{"compound": "NaCu2N", "space_group": "P4/mmm", "method": "MACE-MPA-0 (machine-learned potential)", "remark": "doubtful: the cell and its end members may not have kept one structure", "ΔE_mix vs. Pm-3m Cu₃N and Pm-3m Na₃N [meV per atom]": -195.7}
{"compound": "Na5CuN2", "space_group": "I4/mmm", "method": "vdW-DF-cx", "remark": "doubtful: it includes the strain energy of another functional's geometry", "ΔE_mix vs. Pm-3m Cu₃N and Pm-3m Na₃N [meV per atom]": -75.19}